Computed values

an N dangling bond (backed by two Si) with Se in place of the N near the interface of nitrided SiO2 on Si(001), 2.0 Å into the amorphous SiO2 from interface 2 by HSE (remark: one site in one model; not checked against measurements) → passivation reaction energy (negative if exothermic) exchanging atoms with trigonal Se and N2 molecules (Fermi level at mid-gap of Si) 0.00 eV